First-principles data

We ran PBEsol on Ge3N4 [I-43d] and found that its volume is 11.3 Å³ per atom. We ran GFN1-xTB (tight binding) on C2 N2 Ti3 V1 [R-3m] and found that its volume is 8.9 Å³ per atom.